Simulation summary

DFT-PBEsol run on La2RhSe in R-3m finished: lowest optical phonon at the zone centre (negative if imaginary) = 76.44 cm⁻¹
PET-MAD-S 1.6 (machine-learned potential) run on LaPtPdAl2 in P4/nmm finished: lowest optical phonon at the zone centre (negative if imaginary) = 47.29 cm⁻¹